First-principles data

At the PBEsol level, the (11$\bar{2}$0) Si$_2$CGe surface (space group #156) (8.7 Å slab) shows a surface energy of 0.8 J/m2.
According to SevenNet-0 (machine-learned potential), the (010) surface of PbSn3O8 (space group Cmmm) (3.4 Å film) has a surface energy of 1.0 J/m2.
According to LDA, the (0001) surface of Lu2S3 (space group R-3c) (6.0 Å film) (remark: doubtful: it includes the strain energy of another functional's geometry) has a surface energy of 1.1 J/m2.
At the PBE level, the (11$\bar{2}$0) Mg$_2$CdZnO$_4$ surface (space group #156) (6.6 Å slab) (remark: doubtful: it includes the strain energy of another functional's geometry) shows a surface energy of 1.1 J/m2.
At the PBE level, the (11$\bar{2}$0) CdSnS$_3$ surface (space group #148) (9.9 Å slab) shows a surface energy of 0.3 J/m2.
According to r2SCAN, the (11$\bar{2}$0) In$_5$NAs$_4$ surface (space group #160) (6.3 Å slab) (remark: doubtful: it includes the strain energy of another functional's geometry) has a surface energy of 0.5 J/m2.
According to PET-OMat-S (machine-learned potential), the (0001) Ti$_3$Se$_4$ surface (space group #176) (3.6 Å slab) has a surface energy of 0.4 J/m2.
At the r2SCAN level, the (111) surface of Co (space group Fm-3m) (16.2 Å film) shows a surface energy of 2.4 J/m2. Measurements on Co (Fm-3m) find a mean surface energy of 2.282 J/m² (high temperature, near melting point).
According to PBEsol, the (010) surface of AgS (space group C2/c) (6.4 Å film) has a surface energy of 0.8 J/m2.
At the PBE+D3 level, the (11$\bar{2}$0) MgCdTe$_2$ surface (space group #160) (9.3 Å slab) (remark: doubtful: it includes the strain energy of another functional's geometry) shows a surface energy of 0.4 J/m2.
According to PBE+D3, the (001) surface of CsGaS2-mC16 (space group C2/c) (11.0 Å film) (remark: doubtful: it includes the strain energy of another functional's geometry) has a surface energy of 0.5 J/m2.
According to PBE, the (100) surface of Bi2O2Se (space group I4/mmm) (7.9 Å film) has a surface energy of 0.4 J/m2.
According to PBEsol, the (0 0 1) facet of periclase (magnesium monoxide) (8.4 Å slab) has a surface energy of 1.0 J/m2. As measured, the (001) surface of MgO (Fm-3m) has a surface energy of 1.2 J/m² (rock-salt, (001) face).
At the PBE level, the (11$\bar{2}$0) ZrTaCN surface (space group #156) (6.3 Å slab) shows a surface energy of 2.8 J/m2.
According to r2SCAN, the (10$\bar{1}$0) TiCrC$_2$ surface (space group #166) (4.3 Å slab) (remark: doubtful: it includes the strain energy of another functional's geometry) has a surface energy of 3.5 J/m2.
According to PBEsol, the (111) surface of L12 Fe3Pt (space group Pm-3m) (6.4 Å film) has a surface energy of 2.3 J/m2.
At the PET-OMat-S (machine-learned potential) level, the (1 1 0) bcc elemental iron surface (space group #229) (9.9 Å slab) shows a surface energy of 2.6 J/m2. Measurements on Fe (Im-3m) find a mean surface energy of 2.1 J/m² (generally measured just below the melting point).
According to PBE, the (110) surface of WGeSi (space group I4mm) (9.2 Å film) (remark: doubtful: it includes the strain energy of another functional's geometry) has a surface energy of 1.9 J/m2.
At the r2SCAN+rVV10 level, the (100) surface of PtPdGeSi (space group Pmn21) (3.6 Å film) (remark: doubtful: it includes the strain energy of another functional's geometry) shows a surface energy of 1.3 J/m2.
At the MEAM (force field) level, the (0 0 1) rock-salt aluminium nitride surface (22.2 Å slab) shows a surface energy of 1.6 J/m2.
At the PBE level, the (1 1 0) B2 HfCo surface (8.9 Å slab) shows a surface energy of 1.7 J/m2.
According to PET-MAD-S 1.6 (machine-learned potential), the (11$\bar{2}$0) Mg$_2$STe surface (space group #156) (4.3 Å slab) has a surface energy of 0.3 J/m2.
According to LDA, the (0 1 0) MgCdZn$_2$O$_4$ surface (space group #38) (7.9 Å slab) (remark: doubtful: it includes the strain energy of another functional's geometry) has a surface energy of 2.7 J/m2.
According to SCAN, the (0 1 0) facet of caesium triiodide (CsI$_3$) (space group #62) (17.0 Å slab) (remark: doubtful: it includes the strain energy of another functional's geometry) has a surface energy of 0.1 J/m2.